First-principles data

crystal  symmetry  system  theory  remark  result
3C-SiC  F-43m  Cl on C's site, 3C polytype, charge +2, spin 1/2, about Td symmetry, nucleus: C with 4 Si at 1.86 to 1.89 Å, 4.49 Å from the atom with the most spin, mean of 12 alike  DD-PBE0 on HSE06 geometries  the cell is far too small for this state  A_iso(¹³C) 16.2 MHz; b(¹³C) (where A∥ = a + 2b) 0.05 MHz; spin density integrated over the atom's Voronoi cell 0.003 electrons
C  Fd-3m  Cl on C's site, charge -1, spin 1, about C2v symmetry, nucleus: C with 4 C at 1.53 to 1.55 Å, 2.33 Å from the atom with the most spin, mean of 2 alike  r2SCAN on HSE06 geometries  in a test radical the isotropic part was over 25% off the all-electron value  A_iso(¹³C) 10.3 MHz; b(¹³C) (where A∥ = a + 2b) 0.83 MHz